Calculated properties

We ran HSE06 hybrid DFT on Sb incorporated on the Se sublattice in CdCu2SiSe4 (I-42m) (1-in-16 replacement) and found that its calculated largest gap near EF is 0.774 eV and its calculated HOMO-LUMO energy gap ΔEHL is 0.000 eV.

We ran HSE06 hybrid DFT on a neutral vacant C site (site 3 of 4) in ZrHf5C4N2 (P3m1) (cell size N_atoms = 48) and found that its DOS near EF (about ±0.4 eV) is 0.172 states/eV per atom.

We ran r2SCAN meta-GGA on Mo3Ta5 (P4/mmm) and found that its a is 3.228 angstrom, its lattice parameter c is 13.03 angstrom, its crystal density is 14.59 g cm⁻³, its average nearest-neighbour interatomic distance is 2.767 angstrom and its min. internuclear distance is 2.757 angstrom.

We ran r2SCAN+rVV10 on Sb2STe2 (Pm) (remark: doubtful: it includes the strain energy of another functional's geometry) and found that its formation enthalpy is -0.17 eV per atom.

When TbAgCu4 (F-43m) is calculated with r2SCAN meta-GGA, the DOS near EF (about ±0.4 eV) is 1.042 states/eV per atom, the degree of spin polarisation around EF is -56.99 % and the maximum site-projected spin moment is 6.068 μ_B.

We ran HLE17 on a neutral vacant Cs site in HgK2Cs2As2 (R-3m) (cell size N_atoms = 28) (remark: doubtful) and found that its total spin moment ms of the cell is 0.996 μ_B.

We ran HSE06 hybrid DFT on Zn substituting for In in BaCu3InS4 (Ama2) (1 in 4) (remark: doubtful: it includes the strain energy of another functional's geometry) and found that its energy of substitution is 0.65 eV.

When the (001) facet of AlPtLa (Pnma) (t_film = 3.9 Å) is calculated with DFT (PBEsol), the DOS near EF (about ±0.2 eV) is 0.808 states/eV per atom.

We ran DFT (PBEsol) on Re incorporated on the Ta sublattice in M-type gadolinium orthotantalate (25% Re-doped) and found that its total spin moment ms of the cell is 30 μ_B and its maximum site-projected spin moment is 6.892 μ_B.

We ran r2SCAN meta-GGA on KHBr2 (P6_3/mmc) and found that its electron effective mass m* is 0.44 m_0.

We ran DFT (PBEsol) on Nb incorporated on the Hf sublattice in Zr3Hf2Sb3 (P6_3/mcm) (1-in-8 replacement) and found that its DOS near EF (about ±0.4 eV) is 0.843 states/eV per atom.

We ran PET-OMat-S (machine-learned potential) on a neutral vacant Pt site (site 4 of 4) in Pt8YSr3 (Cm) (36-atom supercell, elemental reference states) and found that its E_f is 1.92 eV.